DFT results

BaPdInSi₂ in I4mm by SevenNet-l3i5 (machine-learned potential) => Voigt–Reuss–Hill shear modulus 20.75 GPa, Young's modulus E in the Hill approximation 55.95 GPa, single-crystal elastic constant C11 92.58 GPa, single-crystal elastic constant C12 41.38 GPa, single-crystal elastic constant C13 50.76 GPa, single-crystal elastic constant C33 81.30 GPa
Li3TaSe3S in Cm by PET-OMAD-S (machine-learned potential) => Voigt–Reuss–Hill shear modulus 6.50 GPa, Young's modulus E in the Hill approximation 18.03 GPa, ν_VRH 0.387, polycrystalline longitudinal sound velocity 2.923 km/s, polycrystalline transverse sound velocity 1.256 km/s, ΘD (elastic) 147.1 K
CdHg₃SSe₂Te in Cm by DFT-PBEsol => Voigt–Reuss–Hill shear modulus 14.66 GPa, Young's modulus E in the Hill approximation 40.11 GPa, highest phonon frequency at q = 0 for the cell used in the calculation 256.4 cm^-1, enthalpy of mixing ΔH_mix from the I4̄2m end members Cd₄SSe₂Te and Hg₄SSe₂Te 2.875 meV per atom, ν_VRH 0.368, polycrystalline longitudinal sound velocity 3.086 km/s
SiO₂ in Pna2₁ by DFT-PBEsol => Voigt–Reuss–Hill shear modulus 31.26 GPa, Young's modulus E in the Hill approximation 56.74 GPa, ν_VRH -0.092, polycrystalline longitudinal sound velocity 5.135 km/s, polycrystalline transverse sound velocity 3.781 km/s [lab value: SiO2 (amorphous): Poisson's ratio 0.17 (glass), longitudinal speed of sound 5.95 km/s (isotropic glass), transverse speed of sound 3764 m/s (293 K, fused silica); SiO2 (amorphous, fused silica): Young's modulus 72 GPa (298 K); SiO2 (amorphous, vitreous silica): shear modulus 31.3 GPa]